Computed values

DFT-r2SCAN predicts that Sc2PdZn (P4/mmm, no. 123) has a bulk modulus K of 101 GPa.
r2SCAN+rVV10 gives Cs3GeTe3 (C2/c) a bulk modulus K of 13 GPa.
DFT-r2SCAN gives ordered Hf0.25Zr0.75Nb2 (R3m, no. 160) a bulk modulus K of 143 GPa.
DFT-r2SCAN gives Sr2CoCuSn4 (Amm2, no. 38) a bulk modulus K of 55 GPa.
DFT-r2SCAN gives ZrPd6Bi (P4/mmm, no. 123) a bulk modulus K of 157 GPa.
DFT-r2SCAN predicts that Cr2PdAu6 (C2/m, no. 12) has a bulk modulus K of 145 GPa.
DFT-r2SCAN gives ZrRh4Zn2Ge (P4/mmm, no. 123) a bulk modulus K of 201 GPa.
DFT-r2SCAN gives PbZr3O8 (I-42m, no. 121) a bulk modulus K of 178 GPa.
r2SCAN+rVV10 gives Sr2YAlTe5 (Cmc21, no. 36) a bulk modulus K of 35 GPa.
DFT-r2SCAN gives MgHfIr2 (Fm-3m, no. 225) a bulk modulus K of 203 GPa.
r2SCAN+U predicts that Rb2LiVCl6 (C2/m) has a bulk modulus K of 22 GPa.
r2SCAN+rVV10 predicts that BaCdOSe (P63mc, no. 186) has a bulk modulus K of 54 GPa.